Calculated properties

Os-Al compound OsAl (space group Pm-3m, cubic), Sb diffusion via vacancies, replacing osmium, with an osmium-site vacancy as its partner by RPBE on r²SCAN geometries (remark: the same calculation in r2SCAN missed its lab check; an upper bound) => diffusion activation energy at constant vacancy concentration 2.68 eV
Nb-Al compound NbAl3 (space group I4/mmm, tetragonal), K diffusion via vacancies, replacing aluminum, with an aluminum-site vacancy as its partner by RPBE on r²SCAN geometries (remark: the same calculation in r2SCAN missed its lab check; an upper bound) => diffusion activation energy at constant vacancy concentration 1.48 eV
Ti2AlN (space group P63/mmc), Pd migration by the vacancy mechanism, on Al's site, paired with a vacancy of Al by RPBE on r²SCAN geometries (remark: the same calculation in r2SCAN missed its lab check) => diffusion activation energy at constant vacancy concentration 0.79 eV
RuSi (space group Pm-3m), Co migration by the vacancy mechanism, on Ru's site, paired with a vacancy of Ru by optB86b-vdW on r²SCAN geometries (remark: the same calculation in r2SCAN missed its lab check; an upper bound) => diffusion activation energy at constant vacancy concentration 3.39 eV
NbN (space group P-6m2), In migration by the vacancy mechanism, on Nb's site, paired with a vacancy of Nb by optB86b-vdW on r²SCAN geometries (remark: the same calculation in r2SCAN missed its lab check) => diffusion activation energy at constant vacancy concentration 2.62 eV
tantalum carbide Ta2C (space group P-3m1, trigonal), Ti diffusion via vacancies, replacing tantalum, with a tantalum-site vacancy as its partner by PBEsol on r²SCAN geometries (remark: the same calculation in r2SCAN missed its lab check) => diffusion activation energy at constant vacancy concentration 3.22 eV
nickel silicide Ni2Si (space group Pnma, orthorhombic), Zn diffusion via vacancies, replacing nickel, paired with a nickel vacancy, b the shortest and c the longest axis by RPBE on r²SCAN geometries (remark: the same calculation in r2SCAN missed its lab check) => diffusion activation energy at constant vacancy concentration 0.86 eV
zirconium boride ZrB2 (space group P6/mmm, hexagonal), La diffusion via vacancies, replacing zirconium, with a zirconium-site vacancy as its partner by r2SCAN meta-GGA (remark: this method missed its lab check; may not be converged with the cell's size) => diffusion activation energy at constant vacancy concentration 5.78 eV